- Ge2SSe (R-3m): DFT (PBEsol) Voigt–Reuss–Hill shear modulus 49.36 GPa, isotropic Young's modulus in the Voigt–Reuss–Hill (VRH) scheme 119.1 GPa, second-order elastic constant C11 129.9 GPa, second-order elastic constant C12 26.74 GPa, second-order elastic constant C13 46.68 GPa, second-order elastic constant C33 108.2 GPa
- Zr2Nb3N5 (zirconium niobium nitride) (P-6m2): PET-OMat-S (machine-learned potential) Voigt–Reuss–Hill shear modulus 167.6 GPa, isotropic Young's modulus in the Voigt–Reuss–Hill (VRH) scheme 416.6 GPa, second-order elastic constant C11 482.9 GPa, second-order elastic constant C12 145.8 GPa, second-order elastic constant C13 139.6 GPa, second-order elastic constant C33 631.1 GPa
- trigonal Te (P3_121): PBE+D3 Voigt–Reuss–Hill shear modulus 20.46 GPa, isotropic Young's modulus in the Voigt–Reuss–Hill (VRH) scheme 49.97 GPa, second-order elastic constant C11 45.09 GPa, second-order elastic constant C12 10.55 GPa, second-order elastic constant C13 25.59 GPa, second-order elastic constant C33 75.17 GPa [lab value: shear modulus = 16 GPa (trigonal), Young's modulus = 41 GPa, C11 = 34.4 GPa (single crystal), C12 = 9.1 GPa (single crystal), C13 = 25 GPa (trigonal, adiabatic), C33 = 70.8 GPa (single crystal)]
- SnSi5Ge6 (P3m1): PET-MAD-S 1.6 (machine-learned potential) Voigt–Reuss–Hill shear modulus 41.78 GPa, isotropic Young's modulus in the Voigt–Reuss–Hill (VRH) scheme 105.2 GPa, second-order elastic constant C11 133.5 GPa, second-order elastic constant C12 45.22 GPa, second-order elastic constant C13 36.86 GPa, second-order elastic constant C33 148.5 GPa
- Bi2FeAlO6 (bismuth iron aluminum oxide) (R3): SevenNet-0 (machine-learned potential) (remark: not the ground state) Voigt–Reuss–Hill shear modulus 52.37 GPa, isotropic Young's modulus in the Voigt–Reuss–Hill (VRH) scheme 125.7 GPa, second-order elastic constant C11 171.0 GPa, second-order elastic constant C12 55.79 GPa, second-order elastic constant C13 14.13 GPa, second-order elastic constant C33 133.0 GPa
- ZrGeO4 (P4/nbm): rigid-ion Morse (force field) Voigt–Reuss–Hill shear modulus 94.48 GPa, isotropic Young's modulus in the Voigt–Reuss–Hill (VRH) scheme 253.0 GPa, Hill-averaged Poisson ratio 0.339, aggregate compressional wave velocity VP 7.990 km s⁻¹, shear sound speed (polycrystalline) 3.944 km s⁻¹, θD^el 604.2 K
- zinc-blende SiGe: GFN1-xTB (tight binding) Voigt–Reuss–Hill shear modulus 39.32 GPa, isotropic Young's modulus in the Voigt–Reuss–Hill (VRH) scheme 100.7 GPa, energy difference ΔE with respect to the R3 phase -131.7 meV/atom, Hill-averaged Poisson ratio 0.280, Vickers hardness (empirical model) 5.937 GPa
- SiSn (P-3m1): PET-MAD-S 1.6 (machine-learned potential) Voigt–Reuss–Hill shear modulus 25.78 GPa, isotropic Young's modulus in the Voigt–Reuss–Hill (VRH) scheme 66.82 GPa, second-order elastic constant C11 81.85 GPa, second-order elastic constant C12 35.30 GPa, second-order elastic constant C13 35.67 GPa, second-order elastic constant C33 122.5 GPa
- Ti-Mo-Rh-Co compound TiMoRh3Co3 (P-4m2): MACE-MPA-0 (machine-learned potential) Voigt–Reuss–Hill shear modulus 116.2 GPa, isotropic Young's modulus in the Voigt–Reuss–Hill (VRH) scheme 298.9 GPa, second-order elastic constant C11 351.6 GPa, second-order elastic constant C12 179.2 GPa, second-order elastic constant C13 174.7 GPa, second-order elastic constant C33 338.9 GPa
- InAuSb2 (indium gold antimonide) (P3m1), on the lattice of InGaSb2: PET-OMat-S (machine-learned potential) Voigt–Reuss–Hill shear modulus 3.91 GPa, isotropic Young's modulus in the Voigt–Reuss–Hill (VRH) scheme 11.37 GPa, second-order elastic constant C11 49.50 GPa, second-order elastic constant C12 36.01 GPa, second-order elastic constant C13 39.32 GPa, second-order elastic constant C33 51.94 GPa
- Sr3Ru2SnO9 (strontium ruthenium tin oxide) (P4/mmm): MACE-MPA-0 (machine-learned potential) Voigt–Reuss–Hill shear modulus 68.84 GPa, isotropic Young's modulus in the Voigt–Reuss–Hill (VRH) scheme 180.3 GPa, second-order elastic constant C11 249.9 GPa, second-order elastic constant C12 110.0 GPa, second-order elastic constant C13 110.9 GPa, second-order elastic constant C33 256.6 GPa
- SnGe4S5 (Cm): MACE-MPA-0 (machine-learned potential) Voigt–Reuss–Hill shear modulus 15.50 GPa, isotropic Young's modulus in the Voigt–Reuss–Hill (VRH) scheme 41.00 GPa, Hill-averaged Poisson ratio 0.322, aggregate compressional wave velocity VP 3.721 km s⁻¹, shear sound speed (polycrystalline) 1.906 km s⁻¹, θD^el 226.3 K